Q: What does LAK on r2SCAN geometries give for an O atom (bonded to 2 In and 2 Ga; 3.97 Å from the defect) at interstitial H (charge -1; as H on metal; nearest metals Zn at 1.7 Å, Zn at 2.0 Å, In at 2.4 Å, In at 2.8 Å and Ga at 3.6 Å) in amorphous oxide with a metal composition of In:Ga:Zn = 2:3:1 (remark: such values missed their lab check; a learned potential made the glass; usually not the lowest form at this charge; includes a lasting rearrangement of the glass)?
A: The ¹⁷O quadrupolar coupling constant C_Q is 3.84 MHz.

Task: estimate the LAK on r2SCAN geometries result for an O atom (bonded to 1 Ga and 2 Zn at 1.83 to 2.00 Å) in amorphous In-Ga-Zn oxide (In:Ga:Zn = 2:1:2) (defect-free, quenched sample 5) (remark: such values missed their lab check; a learned potential made the glass).
Answer: ¹⁷O quadrupolar coupling constant C_Q 2.02 MHz

Task: estimate the LAK on r2SCAN geometries result for an O atom (of a hydroxyl; neighbours Ga at 1.88 Å (which has 4 O), Ga at 1.94 Å (5 O); H at 0.976 Å; 0.98 Å from the defect) at interstitial H (charge +1; as a hydroxyl; nearest metals Ga at 2.4 Å, Ga at 2.5 Å, Ga at 3.0 Å, Ga at 3.1 Å and Ga at 3.2 Å) in amorphous Ga2O3 (remark: such values missed their lab check; a learned potential made the glass).
Answer: ¹⁷O quadrupolar coupling constant C_Q 7.88 MHz and η (EFG) 0.87

Q: What does LAK on r2SCAN geometries give for an O atom (bonded to 4 Ga; to 3 Ga without the defect; 2.90 Å from the defect) at an O vacancy with one H 2.9 Å away (charge -1; as H on metal; the missing O was bonded to 3 Ga; the metals nearest to the vacant site are Ga at 1.6 Å, Ga at 1.6 Å, Ga at 2.1 Å, Ga at 3.4 Å and Ga at 3.4 Å) in amorphous gallium zinc oxide with an atomic Ga:Zn ratio of 5:1 (remark: such values missed their lab check; a learned potential made the glass; metals trap two of the electrons)?
A: The ¹⁷O quadrupolar coupling constant C_Q is 3.13 MHz.

Q: What does LAK on r2SCAN geometries give for an O atom (bonded to 2 Ga and 1 Zn; 2.86 Å from the defect) at an O vacancy with one H 3.4 Å away (charge +1; as H on metal; the missing O was bonded to 2 Ga and 1 Zn; the metals nearest to the vacant site are Ga at 1.7 Å, Ga at 2.0 Å, Zn at 2.1 Å, Ga at 3.3 Å and Zn at 3.4 Å) in amorphous Ga-Zn oxide (Ga:Zn = 2:1) (remark: such values missed their lab check; a learned potential made the glass; the sign means little, as η is near 1)?
A: The ¹⁷O quadrupolar coupling constant C_Q is -4.24 MHz.

Q: What does HSE06 on r2SCAN geometries give for an O atom (bonded to 2 Ga and 1 Zn; 3.57 Å from the defect) at an O vacancy holding one H (charge +1; as H on metal; the missing O was bonded to 2 Ga and 1 Zn; nearest metals Ga at 1.9 Å, Ga at 2.0 Å, Zn at 2.6 Å, Zn at 3.0 Å and Zn at 3.4 Å) in amorphous gallium zinc oxide with an atomic Ga:Zn ratio of 1:5 (remark: such values missed their lab check; a learned potential made the glass)?
A: The ¹⁷O quadrupolar coupling constant C_Q is 5.58 MHz.

Q: What does LAK on r2SCAN geometries give for an O atom (bonded to 4 Zn; 3.48 Å from the defect) at an O vacancy (charge +2; the missing O was bonded to 1 Ga and 3 Zn; nearest metals Zn at 2.0 Å, Zn at 2.5 Å, Zn at 2.8 Å, Zn at 2.8 Å and Ga at 3.0 Å) in amorphous oxide with a metal composition of In:Ga:Zn = 1:3:6 (remark: such values missed their lab check; a learned potential made the glass; includes a lasting rearrangement of the glass)?
A: The ¹⁷O quadrupolar coupling constant C_Q is -1.59 MHz.

Q: What does LAK on r2SCAN geometries give for an O atom (bonded to 1 Ga and 2 Zn at 1.79 to 1.94 Å) in amorphous oxide with a metal composition of In:Ga:Zn = 2:1:3 (sample 4, generated by quenching, no defect introduced) (remark: such values missed their lab check; a learned potential made the glass)?
A: The ¹⁷O quadrupolar coupling constant C_Q is 4.14 MHz.

Task: estimate the HSE06 on r2SCAN geometries result for an O atom (bonded to 1 In and 2 Ga; 3.29 Å from the defect) at an O vacancy holding one H (charge -1; as H on metal; the missing O was bonded to 2 Ga and 1 Zn; nearest metals Ga at 1.5 Å, Ga at 1.5 Å, Zn at 2.1 Å, Zn at 3.5 Å and Zn at 3.6 Å) in amorphous oxide with a metal composition of In:Ga:Zn = 1:4:1 (remark: such values missed their lab check; a learned potential made the glass; metals trap two of the electrons, and in HSE06 such forms are almost never as stable as charge +1).
Answer: ¹⁷O quadrupolar coupling constant C_Q 5.84 MHz

Task: estimate the LAK on r2SCAN geometries result for an O atom (bonded to 1 In and 3 Ga; 3.88 Å from the defect) at an O vacancy (charge +2; the missing O was bonded to 2 In and 2 Ga; nearest metals In at 2.0 Å, Ga at 2.3 Å, Ga at 2.4 Å, In at 2.5 Å and In at 3.5 Å) in amorphous indium gallium oxide with an atomic In:Ga ratio of 1:2 (remark: such values missed their lab check; a learned potential made the glass).
Answer: ¹⁷O quadrupolar coupling constant C_Q 2.84 MHz

Q: What does LAK on r2SCAN geometries give for an O atom (bonded to 2 Ga and 1 Zn; 3.38 Å from the defect) at an O vacancy holding one H (charge -1; as H on metal; the missing O was bonded to 1 Ga and 2 Zn; nearest metals Zn at 1.5 Å, Zn at 2.1 Å, Ga at 2.7 Å, Ga at 2.9 Å and Ga at 3.4 Å) in amorphous gallium zinc oxide with an atomic Ga:Zn ratio of 1:1 (remark: such values missed their lab check; a learned potential made the glass; metals trap two of the electrons)?
A: The ¹⁷O quadrupolar coupling constant C_Q is 4.58 MHz.

Task: estimate the LAK on r2SCAN geometries result for an O atom (bonded to 4 In at 2.15 to 2.30 Å) in amorphous indium zinc oxide with an atomic In:Zn ratio of 2:1 (sample 8, generated by quenching, no defect introduced) (remark: such values missed their lab check; a learned potential made the glass; the sign means little, as η is near 1).
Answer: ¹⁷O quadrupolar coupling constant C_Q -2.03 MHz

Task: estimate the HSE06 on r2SCAN geometries result for an O atom (bonded to 4 In; 2.94 Å from the defect) at an O vacancy (charge +2; the missing O was bonded to 4 In; nearest metals In at 2.5 Å, In at 2.6 Å, In at 2.7 Å, In at 2.8 Å and Ga at 2.9 Å) in amorphous indium gallium oxide with an atomic In:Ga ratio of 3:1 (remark: such values missed their lab check; a learned potential made the glass).
Answer: ¹⁷O quadrupolar coupling constant C_Q 2.68 MHz

Q: What does DFT (r2SCAN) give for an O atom (bonded to 1 In and 3 Zn; 3.03 Å from the defect) at interstitial H (charge -1; as a hydroxyl; nearest metals Zn at 2.3 Å, Zn at 2.6 Å, In at 2.7 Å, In at 2.9 Å and In at 2.9 Å) in amorphous In-Ga-Zn oxide (In:Ga:Zn = 5:1:6) (remark: such values missed their lab check; a learned potential made the glass; it may ionize in a larger cell; metals trap two of the electrons, and in HSE06 such forms are almost never as stable as charge +1; includes a lasting rearrangement of the glass)?
A: The ¹⁷O quadrupolar coupling constant C_Q is -2.42 MHz and the η (EFG) is 0.34.

Q: What does r2SCAN with semicore states give for an O atom (bonded to 1 In and 2 Zn at 1.89 to 2.06 Å) in amorphous In-Zn oxide (In:Zn = 1:1) (defect-free, quenched sample 5) (remark: such values missed their lab check; a learned potential made the glass)?
A: The ¹⁷O quadrupolar coupling constant C_Q is -3.21 MHz.

Task: estimate the LAK on r2SCAN geometries result for an O atom (bonded to 2 In and 1 Ga; 2.85 Å from the defect) at interstitial H (charge +1; as a hydroxyl; nearest metals Ga at 2.5 Å, In at 2.6 Å, In at 2.7 Å, In at 2.8 Å and In at 2.8 Å) in amorphous In-Ga-Zn oxide (In:Ga:Zn = 3:2:1) (remark: such values missed their lab check; a learned potential made the glass).
Answer: ¹⁷O quadrupolar coupling constant C_Q -2.59 MHz